Computed values

Calculations on the (100) face of ordered BaZr0.75Ti0.25O3 [P4/mmm] (top layer Ba4O4, then Zr3TiO8, from the bulk band edges) with r²SCAN yield an IP of 3.7 eV. Calculations on the (10-10) face of InSiO3 [P-31m] (top layer 2 O, then Si, from the bulk band edges) with r²SCAN yield an IP of 7.8 eV. Calculations on the (110) face of Rb2SnTe5 [I4/mcm] (top layer a half-occupied layer of Rb, then Te, from the bulk band edges) with HSE yield an IP of 3.4 eV. Calculations on the (10-10) face of RbCd(CO3)F [P-6m2] (top layer Rb, then 2 O, from the bulk band edges) with r²SCAN yield an IP of 3.8 eV. Calculations on the (11-1) surface of Ni3Mo2O8(TeO3) [C2/m] (ending in O over NiO, O and NiO2, from the bulk band edges) with r²SCAN+U yield an IP of 6.9 eV. Calculations on the (010) face of KTlBr4 [Pnna] (top layer a half-occupied layer of K, then Br, from the bulk band edges) with r²SCAN+rVV10 yield an IP of 6.3 eV. Calculations on the (001) face of Ba2CoO4 [Pnma] (top layer Ba, then 2 O, from the bulk band edges) with r²SCAN+U yield an IP of 4.1 eV. Calculations on the (110) surface of ZnSO4 [Pnma] (ending in O over O and O, from the bulk band edges) with HSE yield an IP of 8.9 eV. Calculations on the (001) face of orthorhombic LiO2 (top layer LiO2, then LiO2, from the bulk band edges) with HSE yield an IP of 6.0 eV. With HSE, we obtain for the (010) face of mullite-type Al5O6(BO3) (top layer Al, then a half-occupied layer of O, B, a half-occupied layer of O and 2 Al, from the bulk band edges) an IP of 9.2 eV. Calculations on the (110) face of AgHg2InS4 [I-42m] (top layer Hg2S2, then AgInS2, from the bulk band edges) with r²SCAN+rVV10 yield an IP of 5.9 eV. Calculations on the (001) face of ordered Mg0.25Hg0.5Cd0.25S [I-42m] (top layer a half-occupied layer of Hg, then 2 S, from the bulk band edges) with HSE yield an IP of 6.4 eV. With r²SCAN, we obtain for the (130) face of Ba4In6O13 [Iba2] (top layer O, then InO, O and Ba, from the bulk band edges) an IP of 4.7 eV. Calculations on the (101) face of Ga2GeSe [I-42d] (top layer a half-occupied layer of Ga, then Se, from the bulk band edges) with r²SCAN yield an IP of 5.1 eV. With r²SCAN+U, we obtain for the (100) face of NaCrSi2O6 [C2/c] (top layer a half-occupied layer of NaCr, then O, from the bulk band edges) an IP of 4.2 eV. With r²SCAN+rVV10, we obtain for the (40-1) surface of BiInS [C2/m] (ending in Bi over InS, from the bulk band edges) an IP of 5.0 eV. Calculations on the (100) face of Ba3P4 [Fdd2] (top layer P, then P and Ba, from the bulk band edges) with r²SCAN+rVV10 yield an IP of 3.0 eV. Calculations on the (210) face of cubic double perovskite Pb2MgWO6 (top layer a half-occupied layer of Pb2O2, then MgWO4, from the bulk band edges) with r²SCAN yield an IP of 6.1 eV. With HSE, we obtain for the (10-1) face of KAl2Br7 [P21/c] (top layer a half-occupied layer of Br, then Br, a half-occupied layer of Br and AlBr, from the bulk band edges) an IP of 8.1 eV. Calculations on the (001) face of AgCrF7 [Pnma] (top layer 2 F (out of CrF2), then F, Cr (out of CrF2), F, 2 F, F, Ag, Ag, F, 2 F, F, CrF2, F, F and CrF2, from the bulk band edges) with r²SCAN yield an IP of 8.8 eV. Calculations on the (101) face of HIO3 [P212121] (top layer O, then O, from the bulk band edges) with HSE yield an IP of 8.2 eV. Calculations on the (100) face of ordered In0.5Ga0.5N [Pmc21] (top layer InN, then GaN, from the bulk band edges) with HSE yield an IP of 5.3 eV. With r²SCAN+rVV10, we obtain for the (100) surface of BaLa2S4 [Pnma] (ending in Ba over S, from the bulk band edges) an IP of 4.5 eV. With r²SCAN+rVV10, we obtain for the (001) face of C14H13AgBF4N5 [P-1] (top layer H (out of CH), then H (out of AgH), Ag (out of AgH), C (out of CH) and C, from the bulk band edges) an IP of 5.1 eV. With HSE, we obtain for the (001) face of AsSe2 [C2/m] (top layer Se, then AsSe, from the bulk band edges) an IP of 5.0 eV. With HSE, we obtain for the (001) face of VOF3 [P21/c] (top layer F, then F, from the bulk band edges) an IP of 11.4 eV. With HSE, we obtain for the (001) surface of Sr4Hf3SnO12 [P-1] (ending in 2 O over HfSn, from the bulk band edges) an IP of 6.7 eV. Calculations on the (001) face of AgCuCdSiSe4 [I-4] (top layer Ag (out of AgCu), then 2 Se, from the bulk band edges) with HSE yield an IP of 5.3 eV. With HSE, we obtain for the (001) face of ordered ZnSnSb0.5As1.5 [C2] (top layer a half-occupied layer of Sb, then Zn, from the bulk band edges) an IP of 4.5 eV. Calculations on the (112) face of BaTe2 [I4/mcm] (top layer a half-occupied layer of Ba2Te2, then Te, from the bulk band edges) with r²SCAN+rVV10 yield an IP of 3.8 eV. With HSE, we obtain for the (001) face of Na2Cr2O7 [P-1] (top layer Na, then NaO, from the bulk band edges) an IP of 7.4 eV. Calculations on the (11-20) face of BaAg2MgV2O8 [P-3] (top layer a half-occupied layer of O, then a half-occupied layer of O and O, from the bulk band edges) with HSE yield an IP of 7.2 eV.